{"compound": "LiSiNO", "space_group": "No. 29", "system": "(100) surface, 10.4 Å thin film", "method": "WC", "remark": "doubtful: it includes the strain energy of another functional's geometry", "surface energy [J/m²]": 1.82}
{"compound": "Mg2ZnO3", "space_group": "No. 164", "system": "neutral vacant Mg site, 24-atom simulation cell", "method": "GGA-PBE", "average outward displacement of the defect's nearest neighbors [Å]": 0.134, "largest displacement of a host atom [Å]": 0.159}